formula, symmetry, case, theory, remark, result, expt.
monoclinic beryllium diphosphide, C2/c, "Al substitutional on P (site 1 of 5), 1/16 substitution", r2SCAN+rVV10, -, net spin magnetization integrated over the cell 0.071 μ_B; highest spin magnetic moment among all atomic sites 0.010 μ_B, -
orthorhombic CaLaFe2O6, Pmn2_1, "Sc substitutional on La, 1/4 substitution", HISS, -, net spin magnetization integrated over the cell 36 μ_B; highest spin magnetic moment among all atomic sites 4.000 μ_B, -
rhombohedral Cu3P2O8, R3, -, DFT-HSE06, not the ground state; doubtful, calculated widest band gap in the vicinity of the Fermi level 3.372 eV, -
orthorhombic gallium monosulfide(0 0 1) surface, Pnnm, film 10.9 angstroms in thickness, DFT-r2SCAN, -, CBM depth below vacuum 4.00 eV, -
tetragonal YAgS2(0 0 1) surface, P-42_1m, film 4.1 angstroms in thickness, DFT-HSE06, -, mean NN distance 2.625 Å; film thickness t from the outermost nuclear positions 2.477 Å; shortest interatomic distance d_min 2.625 Å, -
Ba2Au6ZnGa, R-3m, "(10-10) surface, 7.9 Å film", DFT-HSE06, -, vacuum work function 3.70 eV, -
tetragonal TiAu4, I4/m, -, DFT-r2SCAN, -, unit cell dimension a 6.533 Å; cell parameter along the c axis 3.971 Å, a = 6.485 Å (NiMo4 type)
alpha-ThSi2-type calcium disilicide, -, -, r2SCAN+SOC, -, density of states within about 0.4 eV of the Fermi energy 0.262 states/eV per atom, -
tetragonal HfCo2BSi, I4mm, -, DFT-r2SCAN, -, unit cell dimension a 3.582 Å; cell parameter along the c axis 8.958 Å; density ρ 9.686 g/cm^3; mean NN distance 2.217 Å; mean Si–neighbor distance (5 nearest neighbors) 2.199 Å, -
orthorhombic ordered In0.5Ga0.5P0.25Sb0.75, Pmm2, -, DFT-HSE06, -, calculated widest band gap in the vicinity of the Fermi level 0.278 eV; calculated HOMO-LUMO energy gap ΔEHL 0.278 eV, -
triclinic Ge2ZnO2BrCl, P-1, -, rev-vdW-DF2, -, V/N 18.4 Å^3/atom, -
tetragonal TaRh5Ga4(1 1 0) surface, P4/mmm, film 4.1 angstroms in thickness, DFT-r2SCAN, -, mean NN distance 2.592 Å; film thickness t from the outermost nuclear positions 2.325 Å; shortest interatomic distance d_min 2.581 Å, -
InSbO3, R-3, -, r2SCAN+D3(BJ), -, unit cell dimension a 5.376 Å; cell parameter along the c axis 19.94 Å; density ρ 5.681 g/cm^3; mean NN distance 2.016 Å; average interlayer distance d 6.645 Å, -
In5GaTeSe5, -, sheet, DFT-r2SCAN, doubtful, CBM depth below vacuum 4.21 eV, -
LaSn, -, "(001) film, about 13 Å thick, with Ba for the outermost La", DFT-PBEsol, -, vacuum work function 2.62 eV, -
stannite-type Cu2HgSnTe4, -, "Se substitutional on Hg, 1/4 substitution", DFT-PBEsol, -, energy of substitution 1.40 eV, -